DFT results

We ran r²SCAN+rVV10 on a free-standing rutile (P42/mnm) TiO₂(110) slab with 4 cation layers (2×1 slab, coverage of 4 HF per 38 Å² on each face) (remark: not checked against measurements) and found that its diagonal component of the surface stress tensor along the 5.90 Å cell edge (tension positive) is -0.16 N/m, its transverse surface stress (90° to the 5.90 Å cell axis, tensile > 0) is 1.13 N/m and its absolute shear surface stress along the 5.90 Å lattice vector is 0.01 N/m.